Computed values

[r²SCAN] Pd0.25Ir0.75F4 (space group Fdd2), random substitutional alloy: mean nearest neighbour distances (Pd–F) = 1.98 Å, mean nearest neighbour distances (Ir–F) = 1.95 Å
[r2SCAN with HSE06 band edges] Ba2VN3 (space group Cmce), point defect S_N, 8f (0, 0.1, 0.37) (remark: further charges may be stable): emission width at 300 K (hole capture at charge 0) = 0.44 eV
[r2SCAN+rVV10] antiperovskite Ba3SnO (space group Pm-3m), dilute La solute (remark: it replaces Ba; with a chemical potential of -0.97 eV for the replaced atom): heat of solution from its element = -0.91 eV
[r²SCAN] YGa6 (001) surface (space group P4/nbm), outermost layer half a layer of Y, subsurface Ga: outer atoms move out from slab middle (Y) = -0.24 Å